{"formula": "Mg3Zn2S3Se2", "sg": "R3m", "xc": "GGA-PBEsol", "conduction-band effective mass [m_e]": 0.16}
{"formula": "Al3As3Si3Se2S", "sg": "P31m", "xc": "rVV10", "remark": "doubtful", "conduction-band effective mass [m_e]": 0.45}
{"formula": "Ca7MgSi4", "sg": "P-43m", "xc": "r2SCAN meta-GGA", "conduction-band effective mass [m_e]": 0.57}
{"formula": "Li2HgSnSeTe3", "sg": "Cm", "xc": "GGA-PBEsol", "remark": "doubtful", "conduction-band effective mass [m_e]": 0.17}
{"formula": "Rb4Pd2SeS3", "sg": "Cm", "xc": "GGA-PBEsol", "remark": "doubtful", "conduction-band effective mass [m_e]": 0.71}
{"formula": "Li2ZnSiS4", "sg": "I-42m", "xc": "r2SCAN meta-GGA", "conduction-band effective mass [m_e]": 0.29}
{"formula": "zinc cadmium telluride ZnCd2Te3", "sg": "Cmc2_1", "xc": "r2SCAN meta-GGA", "conduction-band effective mass [m_e]": 0.10}
{"formula": "Zr2TiS3H3I3", "sg": "Cm", "xc": "rev-vdW-DF2", "conduction-band effective mass [m_e]": 1.20}